First-principles data

HSE06 on r2SCAN geometries predicts that a Zn atom (bonded to 4 O; to 5 O without the defect; 3.91 Å from the defect) at an O vacancy (charge 0; the missing O was bonded to 2 In and 1 Ga; nearest metals Ga at 1.6 Å, In at 1.7 Å, In at 2.5 Å, In at 3.5 Å and In at 3.5 Å) in amorphous InGaZnO4 (cooled at 270 K/ps) (remark: such values missed their lab check; a learned potential made the glass) has a ⁶⁷Zn C_Q of 27.9 MHz.